r2SCAN gives LuScAl2O6 in Pmn21 a shear modulus of 129 GPa and a Young's modulus of 325 GPa.
r2SCAN predicts that hexagonal NiWN2 in P63/mmc has a bulk modulus of 296 GPa.
r2SCAN gives Ca5PtAu2 in Pbam a least plasma energy over polarisations of 2.60 eV, a ratio of the second-greatest to the greatest of the three principal plasma energies of 0.97, a share of sunlight that a flat surface absorbs of 37 %, a transmittance of daylight through a film 10 nm thick of 43 %, a plasmonic quality −ε1/ε2 at 633 nm of 0.83 and a reflectance at 633 nm of 66 %.
r2SCAN predicts that cubic Au3Ge2Si3P6 in I-43m has a shear modulus of 47 GPa and a Young's modulus of 121 GPa.
r2SCAN predicts that monoclinic BaCaYInTe4 in P2/m has a net moment of 0.00 μB/atom.
r2SCAN predicts that trigonal LiInSeS in P3m1 has a density of 4.38 g/cm³, an energy above competing phases of 77 meV/atom and a cohesive energy of 3.38 eV/atom.
r2SCAN predicts that a (10-10) slab of hexagonal Na6MnO4 in P63mc has a surface energy of 0.44 J/m2.
r²SCAN with independent particles and HSE06's gap, at long wavelengths predicts that B6O7N5H11 in P21 (gap: HSE06, wavelength: 589, thickness: 500) has a long-wave refractive index by independent particles of 1.59 and a long-wave birefringence by independent particles of 0.207.
r²SCAN+rVV10 predicts that monoclinic TlSbSe2 in P21/c has a net moment of 0.00 μB/atom.
TASK gives tetragonal Li2Zn3GeP4 in I-42m a calculated excess of the least direct gap over the band gap in TASK of 0.42 eV.
HSE06 gives rhombohedral Ba3Tm2Lu2O9 in R3 (temperature: 300) a lattice thermal conductivity along c at 300 K by the Boltzmann equation in HSE06 of 1.74 W/(m K).
r²SCAN+rVV10 gives a (2-1-16) slab of rhombohedral Zr2Te3 in R-3 a surface energy of 0.72 J/m2.